First-principles data

tetragonal ordered CdTe₀.₅Se₀.₅ [I-42d]; G0W0 from r2SCAN (with r2SCAN's spin-orbit coupling added); theoretical least direct gap by G0W0 with spin-orbit coupling: 1.48 eV; theoretical excess of the least direct gap over the band gap by G0W0 with spin-orbit coupling: 0.00 eV
fluorite-type PbF₂; G0W0 from r2SCAN (with r2SCAN's spin-orbit coupling added); theoretical least direct gap by G0W0 with spin-orbit coupling: 6.88 eV; theoretical excess of the least direct gap over the band gap by G0W0 with spin-orbit coupling: 0.15 eV
orthorhombic CHPNF₅ [Pnma]; G0W0 from r2SCAN; theoretical least direct gap by G0W0 with spin-orbit coupling: 12.92 eV; theoretical excess of the least direct gap over the band gap by G0W0 with spin-orbit coupling: 0.06 eV
tetragonal ordered Hg₀.₂₅Cd₀.₇₅Te [I-42m]; G0W0 from r2SCAN (with r2SCAN's spin-orbit coupling added); theoretical least direct gap by G0W0 with spin-orbit coupling: 1.01 eV; theoretical excess of the least direct gap over the band gap by G0W0 with spin-orbit coupling: 0.00 eV
orthorhombic BaTiS₃ [Pna2₁]; G0W0 from r2SCAN (with r2SCAN's spin-orbit coupling added); theoretical least direct gap by G0W0 with spin-orbit coupling: 1.41 eV; theoretical excess of the least direct gap over the band gap by G0W0 with spin-orbit coupling: 0.00 eV
monoclinic ordered GeSe₀.₅S₀.₅ [P2₁/m]; G0W0 from r2SCAN (with r2SCAN's spin-orbit coupling added); theoretical least direct gap by G0W0 with spin-orbit coupling: 1.71 eV; theoretical excess of the least direct gap over the band gap by G0W0 with spin-orbit coupling: 0.00 eV
orthorhombic Sc₂Se₃ [Fddd]; G0W0 from r2SCAN (with r2SCAN's spin-orbit coupling added); theoretical least direct gap by G0W0 with spin-orbit coupling: 1.89 eV; theoretical excess of the least direct gap over the band gap by G0W0 with spin-orbit coupling: 0.00 eV
forsterite (Mg2SiO4) [Pnma]; G0W0 from r2SCAN; theoretical least direct gap by G0W0 with spin-orbit coupling: 8.40 eV; theoretical excess of the least direct gap over the band gap by G0W0 with spin-orbit coupling: 0.00 eV
orthorhombic OsSbTe [Pbca]; G0W0 from r2SCAN (with r2SCAN's spin-orbit coupling added); theoretical least direct gap by G0W0 with spin-orbit coupling: 0.79 eV; theoretical excess of the least direct gap over the band gap by G0W0 with spin-orbit coupling: 0.00 eV
cubic Ca₃LaAs₃ [P2₁3]; G0W0 from r2SCAN (with r2SCAN's spin-orbit coupling added); theoretical least direct gap by G0W0 with spin-orbit coupling: 1.88 eV; theoretical excess of the least direct gap over the band gap by G0W0 with spin-orbit coupling: 0.03 eV
monoclinic AgTaS₃ [Cc]; G0W0 from r2SCAN (with r2SCAN's spin-orbit coupling added); theoretical least direct gap by G0W0 with spin-orbit coupling: 1.76 eV; theoretical excess of the least direct gap over the band gap by G0W0 with spin-orbit coupling: 0.27 eV
orthorhombic SbO₂ [Pna2₁]; G0W0 from r2SCAN (with r2SCAN's spin-orbit coupling added); theoretical least direct gap by G0W0 with spin-orbit coupling: 3.96 eV; theoretical excess of the least direct gap over the band gap by G0W0 with spin-orbit coupling: 0.04 eV
orthorhombic HfSnSe₃ [Pnma]; G0W0 from r2SCAN (with r2SCAN's spin-orbit coupling added); theoretical least direct gap by G0W0 with spin-orbit coupling: 1.81 eV; theoretical excess of the least direct gap over the band gap by G0W0 with spin-orbit coupling: 0.00 eV
trigonal Sb₂Se₂S [P-3m1]; G0W0 from r2SCAN (with r2SCAN's spin-orbit coupling added); theoretical least direct gap by G0W0 with spin-orbit coupling: 0.30 eV; theoretical excess of the least direct gap over the band gap by G0W0 with spin-orbit coupling: 0.00 eV
trigonal Bi₂ZnTiO₆ [P3]; G0W0 from r2SCAN (with r2SCAN's spin-orbit coupling added); theoretical least direct gap by G0W0 with spin-orbit coupling: 4.47 eV; theoretical excess of the least direct gap over the band gap by G0W0 with spin-orbit coupling: 0.10 eV
tetragonal Ga₂TeSe₂ [I4₁md]; G0W0 from r2SCAN (with r2SCAN's spin-orbit coupling added); theoretical least direct gap by G0W0 with spin-orbit coupling: 2.92 eV; theoretical excess of the least direct gap over the band gap by G0W0 with spin-orbit coupling: 0.10 eV